HSE06 on r2SCAN geometries run on amorphous InGaO_x (In/Ga = 1/2), O atom (bonded to 4 Ga at 1.87 to 2.22 Å), defect-free, quenched sample 7 (remark: such values missed their lab check; a learned potential made the glass) finished: quadrupole coupling C_Q of ¹⁷O = 2.73 MHz
DFT (r2SCAN) run on amorphous GaZnO_x (Ga/Zn = 2/1), O atom (bonded to 3 Ga at 1.84 to 2.10 Å), defect-free, quenched sample 8 (remark: such values missed their lab check; a learned potential made the glass) finished: quadrupole coupling C_Q of ¹⁷O = 4.86 MHz, field-gradient asymmetry η = 0.89
DFT (r2SCAN) run on amorphous GaZnO_x (Ga/Zn = 5/1), O atom (bonded to 2 Ga and 2 Zn; 3.17 Å from the defect) at an O vacancy holding one H (charge -1; as H on metal; the missing O was bonded to 3 Ga; nearest metals Ga at 1.6 Å, Ga at 1.7 Å, Ga at 2.2 Å, Ga at 3.2 Å and Ga at 3.3 Å) (remark: such values missed their lab check; a learned potential made the glass; metals trap two of the electrons; the sign means little, as η is near 1) finished: quadrupole coupling C_Q of ¹⁷O = -2.70 MHz, field-gradient asymmetry η = 0.95
LAK on r2SCAN geometries run on amorphous indium gallium zinc oxide with an atomic ratio of In:Ga:Zn = 3:2:1, O atom (bonded to 1 In, 1 Ga and 2 Zn; 2.82 Å from the defect) at an O vacancy (charge +2; the missing O was bonded to 1 In, 1 Ga and 2 Zn; nearest metals Ga at 2.3 Å, Zn at 2.3 Å, Zn at 2.5 Å, In at 2.6 Å and Zn at 3.1 Å) (remark: such values missed their lab check; a learned potential made the glass) finished: quadrupole coupling C_Q of ¹⁷O = -2.64 MHz
DFT (r2SCAN) run on a-InGaZnO₄ at a low density of 5.53 g/cm³, O atom (bonded to 1 In and 2 Ga; 3.16 Å from the defect) at an O vacancy with one H 2.7 Å away (charge -1; as H on metal; the missing O was bonded to 1 Ga and 2 Zn; the metals nearest to the vacant site are Ga at 1.4 Å, Zn at 1.8 Å, Ga at 2.9 Å, Zn at 3.4 Å and Ga at 3.7 Å) (remark: such values missed their lab check; a learned potential made the glass; metals trap two of the electrons, and in HSE06 such forms are almost never as stable as charge +1) finished: quadrupole coupling C_Q of ¹⁷O = 5.55 MHz, field-gradient asymmetry η = 0.23
DFT (r2SCAN) run on amorphous InGaO_x (In/Ga = 1/5), O atom (bonded to 2 In and 1 Ga; to 1 In and 2 Ga without the defect; 3.24 Å from the defect) at an O vacancy with two H 3.9 and 4.1 Å away (charge 0; as two H on metals; the missing O was bonded to 3 Ga; the metals nearest to the vacant site are Ga at 2.1 Å, Ga at 2.1 Å, Ga at 2.8 Å, Ga at 2.9 Å and Ga at 2.9 Å) (remark: such values missed their lab check; a learned potential made the glass; includes a lasting rearrangement of the glass) finished: quadrupole coupling C_Q of ¹⁷O = 4.88 MHz, field-gradient asymmetry η = 0.64
LAK on r2SCAN geometries run on amorphous indium gallium zinc oxide with an atomic ratio of In:Ga:Zn = 2:1:3, O atom (neighbours In at 2.06 Å (which has 6 O), In at 2.09 Å (6 O), In at 2.16 Å (6 O); 3.84 Å from the defect) at an O vacancy holding one H (charge -1; as H on metal; the missing O was bonded to 1 In and 3 Zn; nearest metals In at 1.6 Å, Zn at 2.0 Å, Zn at 2.0 Å, Zn at 2.2 Å and Zn at 3.1 Å) (remark: such values missed their lab check; a learned potential made the glass; it may ionize in a larger cell; metals trap two of the electrons, and in HSE06 such forms are almost never as stable as charge +1) finished: quadrupole coupling C_Q of ¹⁷O = 3.63 MHz, field-gradient asymmetry η = 0.88
DFT (r2SCAN) run on amorphous indium gallium zinc oxide with an atomic ratio of In:Ga:Zn = 2:3:1, O atom (bonded to 2 In and 1 Ga; 3.53 Å from the defect) at an O vacancy holding one H (charge -1; as H on metal; the missing O was bonded to 2 In and 2 Ga; nearest metals In at 1.6 Å, In at 2.1 Å, Ga at 2.2 Å, Ga at 2.3 Å and Zn at 3.4 Å) (remark: such values missed their lab check; a learned potential made the glass; metals trap two of the electrons, and in HSE06 such forms are almost never as stable as charge +1) finished: quadrupole coupling C_Q of ¹⁷O = 4.07 MHz, field-gradient asymmetry η = 0.46
HSE06 on r2SCAN geometries run on amorphous indium gallium zinc oxide with an atomic ratio of In:Ga:Zn = 1:4:1, O atom (bonded to 1 In, 2 Ga and 1 Zn; 3.28 Å from the defect) at interstitial H (charge +1; as a hydroxyl; nearest metals Ga at 2.4 Å, Zn at 2.5 Å, Ga at 3.1 Å, Ga at 3.2 Å and Ga at 3.3 Å) (remark: such values missed their lab check; a learned potential made the glass; includes a lasting rearrangement of the glass; the sign means little, as η is near 1) finished: quadrupole coupling C_Q of ¹⁷O = 1.72 MHz
HSE06 on r2SCAN geometries run on amorphous GaZnO_x (Ga/Zn = 1/1), O atom (bonded to 3 Zn; to 1 Ga and 2 Zn without the defect; 3.20 Å from the defect) at an O vacancy holding two H (charge 0; as two H on metals; the missing O was bonded to 2 Ga and 1 Zn; nearest metals Ga at 1.7 Å, Ga at 2.9 Å, Ga at 3.1 Å, Zn at 3.6 Å and Ga at 3.7 Å) (remark: such values missed their lab check; a learned potential made the glass; includes a lasting rearrangement of the glass; the sign means little, as η is near 1) finished: quadrupole coupling C_Q of ¹⁷O = 3.88 MHz
HSE06 on r2SCAN geometries run on amorphous InZnO_x (In/Zn = 2/1), O atom (bonded to 1 In and 3 Zn; 3.36 Å from the defect) at interstitial H (charge +1; as a hydroxyl; nearest metals Zn at 2.4 Å, Zn at 2.5 Å, Zn at 2.5 Å, In at 2.8 Å and Zn at 2.9 Å) (remark: such values missed their lab check; a learned potential made the glass) finished: quadrupole coupling C_Q of ¹⁷O = -1.44 MHz